According to PW6B95-D3(BJ)//ωB97X-D3(BJ), the gas-phase abstraction Si(CH3)4 + Br → Si(CH2)(CH3)3 + HBr has a molar reaction enthalpy Δ_rH at T = 298 K of 60.3 kJ/mol.
At the PBE0-D3(BJ)//ωB97X-D3(BJ) level, the reaction of GeCl2I2 with HI to form GeClI3 and HCl in the gas phase shows a molar reaction enthalpy Δ_rH at T = 298 K of -13.1 kJ/mol.
According to ωB97M-V//ωB97X-D3(BJ), the gas-phase ligand exchange CuI + SiH2Cl2 → CuH + SiHCl2I (remark: not checked against measurements) has a molar reaction enthalpy Δ_rH at T = 298 K of 88.1 kJ/mol, a Gibbs free energy change for the reaction at 100 °C and 1 bar of 89.4 kJ/mol, a Gibbs free energy change for the reaction at 200 °C and 1 bar of 89.7 kJ/mol, a Gibbs free energy change for the reaction at 300 °C and 1 bar of 89.9 kJ/mol and a Gibbs free energy change for the reaction at 400 °C and 1 bar of 90.1 kJ/mol.
According to ωB97M-V//ωB97X-D3(BJ), the gas-phase oxidative addition TaHCp2 + GeH4 → TaH2(GeH3)Cp2 (remark: this method missed its lab check on transition metals' reaction enthalpies; strong spin-orbit coupling is left out) has a molar reaction enthalpy Δ_rH at T = 298 K of -154.9 kJ/mol, a Gibbs free energy change for the reaction at 100 °C and 1 bar of -93.7 kJ/mol, a Gibbs free energy change for the reaction at 200 °C and 1 bar of -76.9 kJ/mol, a Gibbs free energy change for the reaction at 300 °C and 1 bar of -60.1 kJ/mol and a Gibbs free energy change for the reaction at 400 °C and 1 bar of -43.4 kJ/mol.